DFT results

Calculations on the O-site F dopant in a-InGaZnO$_4$ (3 K/ps quench) (charge -1, as a fluoride ion, with two electrons trapped near it, with F bonded to Zn at 1.93 Å, Ga at 2.09 Å) with r²SCAN (remark: a learned potential made the glass) yield a highest harmonic wavenumber of the defect's atoms, with the host held of 405 cm-1 and a Bader charge of that F of -0.81 e.

With HSE06 ΔSCF, we obtain for a Zr atom (bonded to 7 O at 2.00 to 2.33 Å; 3.0 Å from the defect's centre; 1.1 Å into the orthorhombic Hf0.5Zr0.5O2 from the interface) at interstitial H (charge +1; 1.4 Å into the amorphous SiO2 from the interface) in a stack of orthorhombic Hf$_{0.5}$Zr$_{0.5}$O$_2$(100) film on an amorphous SiO$_2$ substrate (remark: atoms' shifts narrowly missed their lab check; one small model of the interface; the alloy is an ordered stand-in) a core-level Zr 3d binding-energy shift (relative to the same atom without the defect) of 0.61 eV.

Calculations on aqueous-phase silicon–nitrogen bond scission by two HF in silicon nitride modeled as the Si(OH)$_3$-N(SiH$_3$)$_2$ cluster (reactants plus 3 explicit H2O, preformed etchant complex conc. 1 M, associative mechanism) with r2SCAN-D4/SMD//B3LYP-D4 (remark: this method missed its lab check) yield a Gibbs energy of the fourth transition state relative to the separated reactants (Si-N breaks and 2 H transfers, 25 °C) of 37.0 kJ/mol and a Gibbs energy of the product complex relative to the separated reactants (25 °C) of -28.4 kJ/mol.

Calculations on CCF$_3$* dissociation to CCF$_2$* + F* at the (111) surface of iridium with harmonic transition-state theory on optB88-vdW//rev-vdW-DF2 (remark: the same calculation in rev-vdW-DF2 missed its lab check on barriers) yield a log10 of the forward rate constant in s⁻¹ (200 °C) of 1.2, a log10 of the forward rate constant in s⁻¹ (300 °C) of 3.2, a log10 of the forward rate constant in s⁻¹ (400 °C) of 4.7 and a log10 of the backward rate constant in s⁻¹ (300 °C, per site at unit coverages) of 7.0.

With ωB97M-V with measured sublimation enthalpies, we obtain for the reaction Ru(cod)(CO)3(g) + 22 O3(g) → Ru(s) + 8 CO2(g) + 3 CO(g) + 22 O2(g) + 6 H2O(g) (cod: 1,5-cyclooctadiene) (remark: this method missed its lab check) a reaction enthalpy at 298 K of -88.27 eV.

Calculations on a Cl atom (bonded to Ge; Cl-Ge 2.23 Å) of intact adsorbed GeCl4 on a-Al$_2$O$_3$ with OH coverage of 7.2 nm⁻² (0.90 nm⁻² coverage) with r2SCAN on r2SCAN+rVV10 geometries (remark: one small patch, and a learned potential made the glass; the surface is metastable, as it has a lower form; a bond of the surface opens) yield a Bader charge of Cl (ground state) of -0.56 e, a Bader charge of Cl (with the core hole, counting its charge) of 0.09 e and an adsorbate's gain of Bader electrons with the core hole (which overstates the charge transfer) of 0.09.

Calculations on W on Hf's site in monoclinic HfO2 (P21/c) (net spin 2 μB at charge -2 and 1 μB at charge -3, in a metastable form at charge -3) with r²SCAN (remark: one charge is never the lowest (negative U); the same atoms are lower as another defect; one charge would lose its carrier to a band; the carrier changes its orbital on the way; one vibration describes it poorly; from an extrapolated curve; such barriers missed their lab check, and real ones can be far lower) yield a Marcus capture barrier (electron capture at charge -2) of 0.36 eV.

With rev-vdW-DF2, we obtain for C2H2 adsorbed on Al/Rh-terminated RhAl(110) a shortest bond from adsorbate C to surface Rh of 2.11 Å, a shortest bond from adsorbate C to surface Al of 2.24 Å, a C-H bond length within the adsorbate of 1.10 Å and a C-C bond length within the adsorbate of 1.40 Å.

Calculations on Mo at the coincidence interface of Ru(0001) with Ti-terminated TiN(111) (one solute atom per 1.01 nm², matched at 16:13 surface cells, rotated by 13.9°, TiN strained by 0.3% and 0.3%) with RPBE (remark: the same calculation in r2SCAN missed its lab check; an idealized interface, with no sites tried inside the TiN; the conductor would break within itself first) yield a Rice-Wang change in the work of separation per solute atom (negative if embrittling) (solute on the TiN fracture surface) of 2.13 eV.

With ωB97M-V/C-PCM//B3LYP-D4, we obtain for Si-N bond breaking by HF$_2$⁻(aq) in SiBN modeled as a Si(NH$_2$)$_3$-NHBH$_2$ cluster (extra explicit waters: 3, etchant: 1 M, mechanism: associative) (remark: this method missed its lab check; probably overstates the barrier, as another protonated group would leave first; a lower path may exist; ωB97M-V's Si-N barriers are far below those from measured etch rates) a Gibbs energy barrier at 25 °C (largest rise from the reactants or any minimum reached first) of 86.4 kJ/mol and a log10 of the Eyring rate per bond in s⁻¹ (25 °C, 1 mol/L of etchant) of -2.3.

With r2SCAN+rVV10, we obtain for the reaction 1/2 I2(g) → I(surface) on initially bare Al(110), after adsorbing 4.4 I per nm² (0.90 nm² cell) (remark: this method missed its lab check) a mean reaction energy (from zero up to this coverage) of -1.75 eV and a mean reaction energy (from 2.2 per nm² up to this coverage) of -1.73 eV.

With PBEsol, we obtain for Co_Al at the Σ5 (310)[001] STGB of CsCl-type NiAl (area per solute atom of 0.78 nm²) (remark: not checked against measurements) a Rice-Wang change in the work of separation per solute atom (negative if embrittling) (solute left where the cleavage finds it) of 0.64 eV.

With r2SCAN+rVV10, we obtain for MeCHO adsorbed on bare W(110) (not dissociated, surface concentration 0.88E14 cm-2) a shortest bond from adsorbate C to surface W of 2.29 Å, a shortest bond from adsorbate O to surface W of 2.06 Å, a shortest bond from adsorbate H to surface W of 1.96 Å, a largest change in C-O bond length on adsorption of 0.250 Å, a largest change in C-H bond length on adsorption of 0.059 Å and a largest change in C-C bond length on adsorption of 0.023 Å.

Calculations on polar orthorhombic (Pca21) ZrO2 ((101) film at -3% biaxial strain) with r2SCAN+rVV10 (remark: not checked against measurements) yield a mean static permittivity (at fixed strain) of 23.7, a static permittivity normal to the film (at fixed strain) of 25.7, a mean optical permittivity of 5.08, a static permittivity along the long axis a (at fixed strain) of 20.7, a static permittivity along b (at fixed strain) of 23.1 and a static permittivity along the polar axis c (at fixed strain) of 27.3.

With PBEsol ΔSCF on r2SCAN+rVV10 geometries, we obtain for a surface Si atom (bonded to 4 Ni and Si, and to S of the adsorbate; 0.1 Å above the adsorbate-free surface's top heavy atom) beside reacted SOCl2 (split into OS (on Ni and Si) and 2 × Cl (on Si)) on bare, unpassivated NiSi(010) (space group No. 62, Pnma setting, b shortest) (0.89 nm⁻² coverage) (remark: its lab check passed, but had no case like this; the thin slab distorts; the surface is metastable, as it has a lower form; other products may be lower) a core-level Si 2p3/2 binding energy (from the Fermi level, calibrated to one measured line) of 99.64 eV and a core-level Si 2p3/2 binding-energy shift (relative to the substrate's own line) of -0.12 eV.

Calculations on AlHCl$_2$(ads) → AlHCl(ads) + Cl(ads) on Al-terminated γ-TiAl(110) with r2SCAN+rVV10//rev-vdW-DF2 (remark: the same calculation in rev-vdW-DF2 missed its lab check; the slab's lower magnetic state isn't used) yield an activation barrier from the adsorbed reactant of 0.44 eV and an energy of the transition state relative to the gas-phase reactant of -1.73 eV.